- cubic Ir (Fm3̄m, cubic), randomly placed interstitial C atoms, defect-to-lattice-site ratio 12.0:100: PBEsol RMS atomic displacement from lattice sites 0.12 Å, largest principal strain against the perfect crystal at equal volume (in any cell, uncertain by up to 2 points) 0.4 %, average CN (interstitial–Ir) 5.9
- HF adsorbed on Si(111), with one OH on each top Si atom, coverage 0.87 per nm², intact: HSE06-D3//r2SCAN+rVV10 (remark: not checked against measurements; an idealized termination) E_ads (negative for stable adsorption) -0.73 eV